Simulation summary

Within DFT-HSE06, a neutral In vacancy (8-fold site) in tetragonal In$_5$GaF$_8$ (I-4) (28-atom simulation cell) is found to have a calculated largest energy gap near the Fermi level of 1.395 eV and a calculated electronic gap between occupied and empty levels of 0.000 eV.